Computed values

Nb7Ru (Im-3m, no. 229), under uniaxial strain of +3% in the [001] direction
functional: HSE06 hybrid DFT
volume: 17 Å³/atom

MgTiCl6 (P-3, no. 147)
functional: mBEEF
remark: doubtful
direction-averaged hole mass m_h (harmonic mean): 3.733 mₑ